First-principles data

Within HSE06 on r²SCAN geometries, a Ga atom (bonded to 4 O; 3.39 Å from the defect) at an O vacancy holding one H (charge +1; as H on metal; the missing O was bonded to 1 In and 2 Ga; nearest metals In at 2.0 Å, Ga at 2.7 Å, Ga at 2.9 Å, Zn at 3.2 Å and Zn at 3.3 Å) in InGaZnO4 in a low-density amorphous state at 4.75 g/cm³ (remark: such values missed their lab check; a learned potential made the glass; includes a lasting rearrangement of the glass) is found to have a quadrupole interaction constant C_Q of the ⁷¹Ga nucleus of -15.1 MHz. Within r2SCAN meta-GGA, a Ga atom (bonded to 4 O at 1.82 to 1.91 Å) (the higher in coupling of 2 such) in amorphous In-Ga-Zn oxide (In:Ga:Zn = 2:1:1) (defect-free, quenched sample 1) (remark: such values missed their lab check; a learned potential made the glass) is found to have a quadrupole interaction constant C_Q of the ⁷¹Ga nucleus of 20.6 MHz and an EFG asymmetry parameter η of 0.44.